Computed values

Calculations on LaMgAs in P63/mmc with DFT (PBE) yield a density of 5.29 g/cm³, an energy above competing phases of 275 meV/atom, a cohesive energy of 3.67 eV/atom and a states at Fermi level of 0.45 per eV per atom.
With r2SCAN+rVV10, we obtain for Ni2Se in R-3m a density of 7.20 g/cm³, an energy above competing phases of 145 meV/atom, a cohesive energy of 4.27 eV/atom and a states at Fermi level of 0.84 per eV per atom.
Calculations on Li2MnF4 in Aea2 with r2SCAN+U yield a density of 2.89 g/cm³ and an energy above competing phases of 52 meV/atom.
Calculations on MgVSiO4 in Cmcm with r2SCAN+U yield a density of 3.69 g/cm³ and an energy above competing phases of 75 meV/atom.
Calculations on KMnF4 (potassium tetrafluoromanganate(III)) in C2/m with r2SCAN+U+rVV10 yield a density of 3.21 g/cm³.
Calculations on FeWCl5 in C2/m with r2SCAN+U+rVV10 yield a density of 4.25 g/cm³.
Calculations on KTcCl4 in Cm with r2SCAN meta-GGA yield a density of 2.88 g/cm³, an energy above competing phases of 66 meV/atom and a cohesive energy of 3.43 eV/atom.
Calculations on TbHg3 in P63/mmc with DFT (PBE) yield a density of 13.08 g/cm³, an energy above competing phases of -52 meV/atom and a states at Fermi level of 0.51 per eV per atom.
With r2SCAN meta-GGA, we obtain for K2FeO4 (potassium ferrate) in C2/m a density of 2.85 g/cm³ and a cohesive energy of 4.08 eV/atom. In the lab, K2FeO4 (Pnma) shows a density of 2.829 g/cm³.
With r2SCAN meta-GGA, we obtain for AgTiVS4 in Imma a density of 4.10 g/cm³, an energy above competing phases of 10 meV/atom and a cohesive energy of 4.54 eV/atom.
Calculations on K2Pt in Fm-3m with r2SCAN meta-GGA yield a density of 4.22 g/cm³ and a cohesive energy of 2.49 eV/atom.
With r2SCAN meta-GGA, we obtain for NdRhSi in I41md a density of 7.29 g/cm³, an energy above competing phases of 33 meV/atom and a states at Fermi level of 0.53 per eV per atom.
Calculations on PaPtGe in P-6m2 with r2SCAN meta-GGA yield a density of 13.74 g/cm³, an energy above competing phases of 12 meV/atom, a cohesive energy of 6.26 eV/atom and a states at Fermi level of 0.83 per eV per atom.
With r2SCAN+D4, we obtain for BiBr3 in Cmcm a density of 6.19 g/cm³ and an energy above competing phases of 38 meV/atom. Experiment gives BiBr3 (P21/c) a density of 5720 kg/m³, or 5.72 g/cm³ (298 K).
Calculations on Ca3Ge in Pnma with DFT (PBE) yield a density of 2.47 g/cm³, a cohesive energy of 2.78 eV/atom and a states at Fermi level of 0.40 per eV per atom.
Calculations on Ba2SiO3(CO3) in P21 with r2SCAN meta-GGA yield a density of 4.37 g/cm³, an energy above competing phases of 27 meV/atom and a cohesive energy of 6.16 eV/atom.
Calculations on BeAl2C2 in P-3m1 with r2SCAN meta-GGA yield a density of 2.93 g/cm³, an energy above competing phases of 419 meV/atom and a cohesive energy of 5.06 eV/atom.
Calculations on Ba2SiP4 in I-42d with r2SCAN meta-GGA yield a density of 3.88 g/cm³, an energy above competing phases of -44 meV/atom and a cohesive energy of 4.14 eV/atom.
With r2SCAN+rVV10, we obtain for RbSr2Br5 in I4/mcm a density of 4.27 g/cm³, an energy above competing phases of 26 meV/atom and a cohesive energy of 3.84 eV/atom. When RbSr2Br5 (P21/c) is measured, the density is 4.18 g/cm³ (single crystal, 2.5% Eu-doped).
Calculations on Ba2Ni3F12 in R-3 with r2SCAN+U yield a density of 4.70 g/cm³ and an energy above competing phases of 19 meV/atom.
Calculations on Sr2OF2 in Pnma with r2SCAN+rVV10 yield a density of 4.87 g/cm³ and a cohesive energy of 5.38 eV/atom.
With r2SCAN meta-GGA, we obtain for LaIrSnGe2 in I4mm a density of 9.09 g/cm³, a cohesive energy of 5.09 eV/atom and a states at Fermi level of 0.33 per eV per atom.
With r2SCAN meta-GGA, we obtain for KCo4Se4 in Cmmm a density of 4.76 g/cm³, a cohesive energy of 3.77 eV/atom and a states at Fermi level of 0.395 per eV per atom.
Calculations on Na3Fe5O9 in P1 with r2SCAN+U yield a density of 3.45 g/cm³ and an energy above competing phases of 82 meV/atom.